Simulation summary

monoclinic Ga2O3 (C2/m, #12), (100) cleavage with H occupying interstitial sites on the fracture plane, β-Ga2O3 prototype (b shortest, a longest, β = 104°), H density 11.29 per nm² = 2 per in-plane primitive cell, neutral cell, interplanar spacing at the cut 1.83 Å, symmetric O termination by DFT (r2SCAN) (remark: the guests' form in the crystal is probably only metastable; on a k-mesh that may miss the band edges) → calculated band gap at a rigid opening of 0.25 Å 2.90 eV, calculated band gap at a rigid opening of 0.4 Å 2.89 eV, calculated band gap at a rigid opening of 0.45 Å 2.88 eV, calculated band gap at a rigid opening of 0.65 Å 2.82 eV, calculated band gap at a rigid opening of 0.9 Å 2.75 eV, calculated band gap at a rigid opening of 1.4 Å 2.66 eV
Si (Fd-3m), cleavage through a sheet of Ge on Si sites in the (111) plane, 3.9 Ge per nm² or 1 per 2 primitive cells of the plane, neutral cell, cut between atomic planes 2.36 Å apart by DFT (r2SCAN) (remark: on a k-mesh that may miss the band edges) → calculated band gap at a rigid opening of 2.2 Å 0.34 eV